compound	space group	functional	volume [Å^3/atom]
LaTiAs	P4/nmm	DFT (PBEsol)	21.8